Simulation summary

At the r2SCAN+rVV10//rev-vdW-DF2 level, the surface reaction CH<sub>3</sub>C(CH<sub>2</sub>)NC(CH<sub>3</sub>)NC(CH<sub>2</sub>)CH<sub>2</sub>(ads) + O(ads) → CH<sub>3</sub>C(CH)NC(CH<sub>3</sub>)NC(CH<sub>2</sub>)CH<sub>2</sub>(ads) + OH(ads) on Cu(111) (remark: the same calculation in rev-vdW-DF2 missed its lab check) shows an activation barrier from the separately adsorbed reactants of 0.78 eV.
At the PBEsol ΔSCF on r2SCAN+rVV10 geometries level, a C atom (bonded to O and Ru) of intact adsorbed tricarbonyl(2,3-dimethylbutadiene)ruthenium on p(2×1)-O/Mo(110) (0.5 ML, threefold hollow) (coverage 0.89 per nm²) (remark: its lab check passed, but had no case like this; at best metastable, as a reacted form is lower) shows a core-level C 1s binding energy (from the Fermi level, calibrated to one measured line) of 286.55 eV.
According to rev-vdW-DF2, the dissociation of adsorbed CH<sub>3</sub>CHCH into adsorbed CH<sub>3</sub>CCH and H on the Al/Ir-terminated IrAl(110) surface has a C-H distance in the transition state (breaking bond) of 1.38 Å, a magnitude of the transition state's imaginary frequency (rigid slab) of 492 cm-1, a net Bader charge on the adsorbate in the transition state of -0.57 e and a zero-point correction to the forward barrier of -0.13 eV.
According to HSE06, a vacancy of Ge next to a vacancy of Si in zinc-blende SiGe [F-43m] (an ordered alloy, charge -1, spin 1/2, about C1 symmetry, nucleus: Si with 3 Ge at 2.41 to 2.50 Å, 4.42 Å from the atom with the most spin) (remark: the ground state is unsure; sensitive to the k-mesh) has a net spin on the atom (in its Voronoi cell) of 0.052 electrons, a net s spin on the atom (in its PAW sphere) of 0.010 electrons, a net p spin on the atom (in its PAW sphere) of 0.016 electrons and a net d spin on the atom (in its PAW sphere) of -0.001 electrons.
According to ωB97M-V//ωB97X-D3(BJ), the gas-phase dissociative electron attachment e⁻ + GeH2MeCl → GeHMeCl⁻ + H (remark: not checked against measurements) has a thermochemical threshold energy at 0 K of 1.34 eV.
At the harmonic transition-state theory on rev-vdW-DF2 level, the reaction NiCp2* → Ni(Cp)* + (Cp)* on Ni/Si-terminated NiSi(111) precovered with 1.9 (Cp) per nm² (1.54 nm² cell) (remark: this method missed its lab check on clean surfaces' barriers; DFT didn't follow the whole path; may be too fast, as any rise to the separated fragments isn't counted) shows a log10 of the forward rate constant in s⁻¹ (200 °C) of -0.7, a log10 of the forward rate constant in s⁻¹ (300 °C) of 1.7 and a log10 of the forward rate constant in s⁻¹ (400 °C) of 3.3.
At the r2SCAN + a Boltzmann size-effect model level, alpha-Al<sub>3</sub>Y ((10-11) top surface, current along [-12-10], single crystal with fully diffuse surfaces) (remark: not checked against measurements; its bulk resistivity comes from a calculation that missed its lab check) shows a thin-film resistivity at 295 K (5 nm thick) of 50.1 μΩ cm, a thin-film resistivity at 295 K (10 nm thick) of 36.5 μΩ cm and a thin-film resistivity at 295 K (20 nm thick) of 29.4 μΩ cm.
At the transition-state theory on rev-vdW-DF2//r2SCAN+rVV10 level, the etch step *AlF + *NH + HF(g) → *AlF-F + *NH-H (HF splitting its H-F bond over AlF and NH) on AlN(10-10) with each surface Al terminated by one F and each surface N by one H (0.93 nm² cell) (remark: not checked against measurements) shows a log10 of the rate of crossing the barrier in s⁻¹ (from the gas at 1 Torr, per free site, 25 °C) of -17.8, a log10 of the rate of crossing the barrier in s⁻¹ (from the gas at 1 Torr, per free site, 250 °C) of -9.2, a log10 of the rate of crossing the barrier in s⁻¹ (from the gas at 1 Torr, per free site, 600 °C) of -4.6, a log10 of the rate constant of crossing the barrier in s⁻¹ (from the adsorbed state, 25 °C) of -15.2, a log10 of the rate constant of crossing the barrier in s⁻¹ (from the adsorbed state, 250 °C) of -3.7 and a log10 of the rate constant of crossing the barrier in s⁻¹ (from the adsorbed state, 600 °C) of 2.4.